Simulation summary

Formula	Symmetry	System	Theory	Remark	Result
monoclinic HfO₂	P2₁/c	defect pair of a tin substitutional on hafnium and a zirconium substitutional on hafnium (SnHf–ZrHf)	r²SCAN	-	relative energy of the most stable configuration found at 4.54 Å separation (q = 0, closest pair set to zero) 0.01 eV
β-Si₃N₄	-	defect pair of a magnesium substitutional on silicon and an oxygen substitutional on nitrogen (MgSi–ON)	r²SCAN	-	relative energy of the most stable configuration found at 3.38 Å separation (q = -1, closest pair set to zero) 1.58 eV; relative energy of the most stable configuration found at 3.91 Å separation (q = -1, closest pair set to zero) 1.55 eV
diamond cubic Si	-	defect pair of substitutional bismuth and substitutional bismuth (BiSi–BiSi)	r²SCAN	-	relative energy of the most stable configuration found at 3.85 Å separation (q = +2, closest pair set to zero) -0.07 eV; relative energy of the most stable configuration found at 4.52 Å separation (q = +2, closest pair set to zero) -0.17 eV; relative energy of the most stable configuration found at 5.45 Å separation (q = +2, closest pair set to zero) -0.18 eV
wurtzite GaN	P63mc	Cd on Ga's site next to a vacancy of Ga	r²SCAN	Cd_Ga–v_Ga(-4) may not be converged; Cd_Ga–v_Ga can rearrange into a lower defect	relative energy of the most stable configuration found at 4.5 Å separation (q = -4, closest pair set to zero) -0.54 eV
ordered Hf₀.₅Zr₀.₅O₂	Pc	defect pair of an aluminum substitutional on hafnium and a fluorine substitutional on oxygen (AlHf–FO), ordered alloy	r²SCAN	-	relative energy of the most stable configuration found at 3.55 Å separation (q = 0, closest pair set to zero) 0.31 eV; relative energy of the most stable configuration found at 3.74 Å separation (q = 0, closest pair set to zero) 0.42 eV; relative energy of the most stable configuration found at 4.45 Å separation (q = 0, closest pair set to zero) 0.35 eV; relative energy of the most stable configuration found at 4.74 Å separation (q = 0, closest pair set to zero) 0.45 eV; relative energy of the most stable configuration found at 4.77 Å separation (q = 0, closest pair set to zero) 0.41 eV; relative energy of the most stable configuration found at 4.81 Å separation (q = 0, closest pair set to zero) 0.49 eV
cassiterite (SnO₂)	-	defect pair of an aluminum substitutional on tin and a niobium substitutional on tin (AlSn–NbSn)	r²SCAN	-	relative energy of the most stable configuration found at 4.76 Å separation (q = 0, closest pair set to zero) 0.21 eV
wurtzite ZnO	P63mc	Cl on O's site next to Si on Zn's site	r²SCAN	-	relative energy of the most stable configuration found at 3.23 Å separation (q = +3, closest pair set to zero) -0.45 eV; relative energy of the most stable configuration found at 3.79 Å separation (q = +3, closest pair set to zero) -0.71 eV; relative energy of the most stable configuration found at 4.57 Å separation (q = +3, closest pair set to zero) -0.84 eV
monoclinic ZrO₂	P2₁/c	defect pair of a lanthanum substitutional on zirconium and a nitrogen substitutional on oxygen (LaZr–NO)	r²SCAN	-	relative energy of the most stable configuration found at 3.88 Å separation (q = -2, closest pair set to zero) -0.20 eV; relative energy of the most stable configuration found at 4.05 Å separation (q = -2, closest pair set to zero) -0.19 eV; relative energy of the most stable configuration found at 4.27 Å separation (q = -2, closest pair set to zero) -0.18 eV; relative energy of the most stable configuration found at 4.4 Å separation (q = -2, closest pair set to zero) -0.19 eV; relative energy of the most stable configuration found at 4.47 Å separation (q = -2, closest pair set to zero) -0.15 eV; relative energy of the most stable configuration found at 4.52 Å separation (q = -2, closest pair set to zero) -0.03 eV
anatase TiO₂	I4₁/amd	defect pair of a nitrogen substitutional on oxygen and the oxygen vacancy (NO–VO)	r²SCAN	N_O–v_O(+1) is lower with its parts further apart; a level of N_O–v_O may be missing	relative energy of the most stable configuration found at 3.73 Å separation (q = +1, closest pair set to zero) 0.26 eV; relative energy of the most stable configuration found at 3.78 Å separation (q = +1, closest pair set to zero) -0.06 eV; relative energy of the most stable configuration found at 3.97 Å separation (q = +1, closest pair set to zero) 0.13 eV; relative energy of the most stable configuration found at 4.51 Å separation (q = +1, closest pair set to zero) 0.29 eV
β-Ga2O3	C2/m	F on O's site next to N on O's site	r²SCAN	-	relative energy of the most stable configuration found at 4.01 Å separation (q = 0, closest pair set to zero) 0.28 eV; relative energy of the most stable configuration found at 4.41 Å separation (q = 0, closest pair set to zero) 0.43 eV
tetragonal SnO	-	defect pair of a fluorine substitutional on oxygen and the tin vacancy (FO–VSn)	r²SCAN	-	relative energy of the most stable configuration found at 4.24 Å separation (q = -1, closest pair set to zero) 0.52 eV; relative energy of the most stable configuration found at 4.41 Å separation (q = -1, closest pair set to zero) 0.31 eV
rutile GeO₂	-	defect pair of an antimony substitutional on germanium and an antimony substitutional on germanium (SbGe–SbGe)	r²SCAN	-	relative energy of the most stable configuration found at 4.41 Å separation (q = +2, closest pair set to zero) -0.21 eV
c-In₂O₃	-	defect pair of a hafnium substitutional on indium and a tungsten substitutional on indium (HfIn–WIn)	r²SCAN	Hf_In–W_In(+4) may not be converged	relative energy of the most stable configuration found at 5.08 Å separation (q = +4, closest pair set to zero) -0.10 eV; relative energy of the most stable configuration found at 5.13 Å separation (q = +4, closest pair set to zero) -0.15 eV
4H-SiC	-	defect pair of an arsenic substitutional on silicon and a scandium substitutional on silicon (AsSi–ScSi)	r²SCAN	-	relative energy of the most stable configuration found at 4.36 Å separation (q = 0, closest pair set to zero) 0.06 eV
zinc-blende GaAs	F-43m	Sn on Ga's site next to Te on As's site	r²SCAN	-	relative energy of the most stable configuration found at 4.7 Å separation (q = +2, closest pair set to zero) -0.24 eV
zinc-blende BAs	-	defect pair of a carbon substitutional on arsenic and a silicon substitutional on boron (CAs–SiB)	r²SCAN	-	relative energy of the most stable configuration found at 3.97 Å separation (q = 0, closest pair set to zero) 1.20 eV
zinc-blende GaSb	-	defect pair of a silicon substitutional on antimony and a tellurium substitutional on antimony (SiSb–TeSb)	r²SCAN	-	relative energy of the most stable configuration found at 6.13 Å separation (q = 0, closest pair set to zero) 0.06 eV
zinc-blende GaP	F-43m	Cd on Ga's site next to Cd on Ga's site	r²SCAN	-	relative energy of the most stable configuration found at 5.45 Å separation (q = -2, closest pair set to zero) -0.16 eV
2H-MoS₂	-	defect pair of a niobium substitutional on molybdenum and a selenium substitutional on sulfur (NbMo–SeS)	r²SCAN	-	relative energy of the most stable configuration found at 3.98 Å separation (q = -1, closest pair set to zero) -0.04 eV; relative energy of the most stable configuration found at 4.61 Å separation (q = -1, closest pair set to zero) -0.06 eV; relative energy of the most stable configuration found at 5.08 Å separation (q = -1, closest pair set to zero) -0.03 eV
w-AlN	-	defect pair of an oxygen substitutional on nitrogen and a zinc substitutional on aluminum (ON–ZnAl)	r²SCAN	-	relative energy of the most stable configuration found at 3.08 Å separation (q = 0, closest pair set to zero) 0.58 eV; relative energy of the most stable configuration found at 3.64 Å separation (q = 0, closest pair set to zero) 0.63 eV; relative energy of the most stable configuration found at 4.37 Å separation (q = 0, closest pair set to zero) 0.62 eV
MgO	Fm-3m	F on O's site next to a vacancy of O	r²SCAN	-	relative energy of the most stable configuration found at 4.21 Å separation (q = +3, closest pair set to zero) -0.04 eV
rhombohedral perovskite LaAlO₃	-	defect pair of a calcium substitutional on lanthanum and the oxygen vacancy (CaLa–VO)	r²SCAN	-	relative energy of the most stable configuration found at 4.56 Å separation (q = +1, closest pair set to zero) 0.13 eV; relative energy of the most stable configuration found at 4.64 Å separation (q = +1, closest pair set to zero) 0.11 eV; relative energy of the most stable configuration found at 4.65 Å separation (q = +1, closest pair set to zero) 0.13 eV; relative energy of the most stable configuration found at 4.74 Å separation (q = +1, closest pair set to zero) 0.11 eV
zinc-blende AlAs	F4̄3m	defect pair of a beryllium substitutional on aluminum and a silicon substitutional on aluminum (BeAl–SiAl)	r²SCAN	-	relative energy of the most stable configuration found at 5.68 Å separation (q = 0, closest pair set to zero) 0.09 eV
Si₂N₂O	Cmc2₁	defect pair of an aluminum substitutional on silicon and a nitrogen antisite on the oxygen site (AlSi–NO)	r²SCAN	-	relative energy of the most stable configuration found at 3.34 Å separation (q = -2, closest pair set to zero) -1.00 eV; relative energy of the most stable configuration found at 3.69 Å separation (q = -2, closest pair set to zero) -1.05 eV; relative energy of the most stable configuration found at 3.76 Å separation (q = -2, closest pair set to zero) -1.06 eV; relative energy of the most stable configuration found at 4.0 Å separation (q = -2, closest pair set to zero) -1.07 eV